compound & space group & system & theory & remark & result \\
\hline
F on O's site in amorphous InGaZnO4 & - & at an O site originally bonded to Ga at 1.86 Å, In at 2.17 Å, Zn at 2.18 Å, Zn at 2.19 Å & DD-PBE0 & a learned potential made the glass; not checked against measurements; one site in one model & transition level below conduction band (+1/-1) -0.19 eV \\
α-quartz SiO2 & P3221 & B on Si's site next to a vacancy of O, charge 0, spin 1/2, about C1 symmetry, nucleus: O with 1 B at 1.36 Å and 1 Si at 1.62 Å, 3.55 Å from the atom with the most spin & DFT-HSE06 & - & net p spin on the atom (in its PAW sphere) 0.006 electrons \\
Ru(0001), with a full layer of H in fcc hollows & - & Br atom (bonded to Ru of the surface) of reacted Br2 (split into 2 × Br (on Ru)), coverage 0.99 per nm² & r2SCAN+rVV10 & other products may be lower & bond length Br-Ru (to the surface) 2.67 Å; height above the adsorbate-free surface's top heavy atom 2.8 Å \\
H/Si(100)-p(2×2) (single adatom, clean surface with buckled dimers) & - & - & HSE06//r2SCAN+rVV10 & the same calculation in r2SCAN+rVV10 missed its lab check on barriers & hopping diffusion barrier in the easiest direction 1.902 eV; hopping diffusion barrier in the second easiest direction 2.013 eV \\
monoclinic HfO$_2$ & - & complex formed by a substitutional tin impurity at the hafnium site and an oxygen monovacancy, charge 0, on the O site with 3 Hf at 2.04 to 2.14 Å, atom: Sn with 5 O at 2.12 to 2.38 Å, part of the defect & r2SCAN ΔSCF & such values missed their lab check, which had only other elements & core-level Sn 3d binding-energy shift (relative to Sn on Hf's site at charge 0) -0.74 eV; initial-state part of the Sn 3d shift (relative to Sn on Hf's site at charge 0) -0.43 eV; final-state (screening) part of the Sn 3d shift (relative to Sn on Hf's site at charge 0) -0.31 eV \\
Rh(CO)$_2$* → Rh(CO)* + CO* on Al/Rh-terminated RhAl(110) & - & - & optB88-vdW//rev-vdW-DF2 & this method puts whole depositions too far uphill & reaction energy (each species adsorbed separately) 0.32 eV \\